Computed values

1. B(CC(F)(F)F)Cl2 at 100 °C: B3LYP-D3(BJ) energies with OrbMol vibrations in transition-state theory log10 of the selectivity for oxide -5.45
2. Si(t-Bu)2(OCH3)2 precursor at 200 °C: B3LYP-D3(BJ) energies with OrbMol vibrations in transition-state theory log10 of the selectivity for oxide 5.31
3. GeHMe(NMe2)2, 100 °C: B3LYP-D3(BJ) energies with OrbMol vibrations in transition-state theory log10 of the selectivity for oxide 10.3
4. compound GeH3(NCCCC) at 150 degrees C: B3LYP-D3(BJ) energies with OrbMol vibrations in transition-state theory log10 of the selectivity for oxide 9.32